When the CaMg2P2(01-11) surface [P-3m1] is calculated with r2SCAN, the ionization energy is 3.99 eV.

We ran r2SCAN on the NaLi2BaYCd2Sb4(101) surface [P21/m] and found that its ionization energy is 3.30 eV.

We ran r2SCAN on the (100) surface of Sn3WO6 [C2/m] and found that its ionization energy is 6.28 eV.

When the Rb4Ga4Ge19(110) surface [P-43n] is calculated with r2SCAN, the ionization energy is 4.11 eV.

When the As2TeSe2(0001) surface [R-3m] is calculated with r2SCAN+rVV10, the ionization energy is 5.52 eV.

When the (100) surface of LiCuF4 [I4/mcm] is calculated with r2SCAN, the ionization energy is 9.46 eV.

We ran r2SCAN+D4 on the PoS2(0001) surface [R-3m] and found that its ionization energy is 6.66 eV.

We ran r2SCAN+rVV10 on the PbSnSe2(010) surface [P21/c] and found that its ionization energy is 4.58 eV.

We ran r2SCAN on the ZnAl3As3S(010) surface [Pmn21] and found that its ionization energy is 5.49 eV.

When the 2H-aluminum nitride(10-10) surface is calculated with r2SCAN+rVV10, the ionization energy is 5.83 eV. In the lab, AlN (P63mc) shows an ionisation energy of 9.5 eV (air-exposed epitaxial film, unchanged after sputter and anneal, synchrotron ARUPS).

When the InAl4Bi2Sb3(11-20) surface [R3m] is calculated with r2SCAN+rVV10, the ionization energy is 4.78 eV.

We ran r2SCAN+rVV10 on the (001) surface of Zn12GaAl3Sb8Te10 [P21212] and found that its ionization energy is 3.97 eV.

We ran r2SCAN on the cristobalite-type boron phosphate(100) surface and found that its ionization energy is 9.24 eV.

We ran r2SCAN on the AgCd2AlS4(101) surface [I-42m] and found that its ionization energy is 6.02 eV.

When the V2SiO5(001) surface [Fddd] is calculated with r2SCAN, the ionization energy is 4.59 eV.

When the CaNiCo2O6(001) surface [Cmcm] (no spin) is calculated with r2SCAN+rVV10, the ionization energy is 1.99 eV.

We ran r2SCAN+rVV10 on the CaPb4Se5(110) surface [I4/mmm] and found that its ionization energy is 4.70 eV.

When the Ag2Hg3Ga2S2Cl6(10-1) surface [P-1] is calculated with r2SCAN, the ionization energy is 6.40 eV.

When the (110) surface of Hg2AuPO4 [Pbam] is calculated with r2SCAN, the ionization energy is 6.45 eV.

We ran r2SCAN on the (110) surface of Ge3N4 [I-43d] and found that its ionization energy is 5.78 eV.

When the BaZnClF3(110) surface [Cmc21] is calculated with r2SCAN, the ionization energy is 7.03 eV.

We ran r2SCAN on the Bi4WO8Te(100) surface [Pnc2] and found that its ionization energy is 5.48 eV.

When the Tl2LuSc5Te10(100) surface [C2/m] is calculated with r2SCAN, the ionization energy is 4.99 eV.

We ran r2SCAN on the (11-20) surface of LaWN3 [R3c] and found that its ionization energy is 5.40 eV.